Computed values

We ran DFT (PBEsol) on Al2Co2Ni2CuAg [Cmmm, #65] and found that its magnetization M is 0.21 μB/atom.

When the (001) surface of Ti5VIr6 [Immm] (6.1 Å film) is calculated with DFT (PBEsol), the surface energy σ is 2.77 J/m^2.

We ran MACE-MPA-0 (machine-learned potential) on Tl3GaS4 [I422, #97] and found that its heat of formation is -0.13 eV/atom.

We ran r2SCAN meta-GGA on a lead-for-indium substitution (site 2 of 2) in ScIn2N3 [Cc, #9] (1 in 12) and found that its substitution energy is 2.23 eV.